Calculated properties

zinc-blende BeS (space group F-43m), Co substituting for Be, 1 in 27 by optPBE-vdW → substitution energy 2.38 eV
Nb-W-Co compound NbWCo6 (space group P-6m2, hexagonal), Fe substituting for Co (site 1 of 2), 1 in 18 by HSE06 (remark: doubtful: it includes the strain energy of another functional's geometry) → substitution energy 0.72 eV
barium gold silicide (BaAu3Si) (space group I4mm, tetragonal), Zn substituting for Au (9-fold site), 1 in 15 by r2SCAN+SOC (remark: doubtful: it includes the strain energy of another functional's geometry) → substitution energy 0.35 eV
Ca-Ag-Ga-Al compound Ca2AgGa3Al4 (space group C222, orthorhombic), Hg substituting for Ga (4-fold site), 1 in 9 by rMS-RPBEl (remark: doubtful: it includes the strain energy of another functional's geometry) → substitution energy 0.11 eV
Nb3S (space group C2), Zr substituting for Nb (4-fold site), 1 in 24 by r2SCAN+SOC (remark: doubtful: it includes the strain energy of another functional's geometry) → substitution energy -0.46 eV
Pt7Cu (space group Fm-3m), Sn substituting for Pt (next to 2 Cu and 10 Pt), 1 in 28 by PET-OMat-S (machine-learned potential) → substitution energy -1.00 eV
palladium zinc phosphide (Pd8Zn2P) (space group P4/mmm, tetragonal), Hg substituting for Zn, 1 in 8 by PET-OMAD-S (machine-learned potential) → substitution energy 0.70 eV
langasite-type Al3Ca3NbO14Si2, Pb substituting for Al, 1 in 6 by LDA (remark: doubtful: it includes the strain energy of another functional's geometry) → substitution energy 7.69 eV